First-principles data

H-terminated Si(100)-(2×1), one H per surface dimer atom, reaction Si-H* + HfCp2Me2 → Si-Me* + HfH(C5H5)2Me (HfCp2Me2 = bis(cyclopentadienyl)dimethylhafnium), 1.18 nm² supercell, gas pressure 10 Pa; transition-state theory on optB88-vdW//r²SCAN+rVV10 (remark: r2SCAN+rVV10 missed its lab check on sticking probabilities; with estimated vibrations); log10(r_net / s⁻¹) per site at 150 °C, competing reactions neglected -9.1; log10(r_net / s⁻¹) per site at 250 °C, competing reactions neglected -7.9; log10(r_net / s⁻¹) per site at 350 °C, competing reactions neglected -7.0; log10(r_net / s⁻¹) per site at 450 °C, competing reactions neglected -6.4
clean (100)-oriented TiN surface, reaction RuCp2 → C10H9Ru* + H* (by C-H scission, with the H going to the surface's N; RuCp2 = bis(cyclopentadienyl)ruthenium) at a full inhibitor layer of ethanol (bound by EtOH → C2H5O* + ½ H2; 6.7 per nm²), 1.78 nm² supercell, gas pressure 10 Pa; transition-state theory on optB88-vdW//r²SCAN+rVV10 (remark: not checked against measurements; from a constrained structure, not a true saddle; the final products' energy is unknown; with estimated vibrations); log10(r_net / s⁻¹) per site at 150 °C, competing reactions neglected -44.9; log10(r_net / s⁻¹) per site at 250 °C, competing reactions neglected -36.2; log10(r_net / s⁻¹) per site at 350 °C, competing reactions neglected -30.3
amorphous HfO2 with 6.7 OH/nm², reaction O-H* + Ru(EtCp)2 → O-Ru(EtCp)* + EtCpH (Ru(EtCp)2 = bis(ethylcyclopentadienyl)ruthenium) at a full inhibitor layer of ethanol (bound by EtOH + OH* → C2H5O* + H2O; 5.9 per nm²), less one molecule per cell,, 1.19 nm² supercell, gas pressure 10 Pa; transition-state theory on rev-vdW-DF2//r²SCAN+rVV10 (remark: not checked against measurements; an unconfirmed saddle; one patch of a glass that a learned potential made; with estimated vibrations); log10(r_net / s⁻¹) per site at 150 °C, competing reactions neglected -26.8; log10(r_net / s⁻¹) per site at 250 °C, competing reactions neglected -21.2; log10(r_net / s⁻¹) per site at 350 °C, competing reactions neglected -17.8
amorphous SiO2 with 4.1 OH/nm², reaction O-[C5H13O2Si]* + MoOCl4 → O-MoCl4(O[C5H13O2Si])* at a full inhibitor layer of trimethoxy(propyl)silane (bound by Si(nPr)(OMe)3 + H* → SiC5H13O2* + CH4O; 2.8 per nm²), less one molecule per cell,, 1.45 nm² supercell, gas pressure 10 Pa; transition-state theory on rev-vdW-DF2//r²SCAN+rVV10 (remark: not checked against measurements; an unconfirmed saddle; one patch of a glass that a learned potential made; the product can fall back, so it assumes a further step that takes 1 s; the slab has a lower form; with estimated vibrations); log10(r_net / s⁻¹) per site at 250 °C, competing reactions neglected -17.1; log10(r_net / s⁻¹) per site at 400 °C, competing reactions neglected -14.5; log10(r_net / s⁻¹) per site at 550 °C, competing reactions neglected -14.4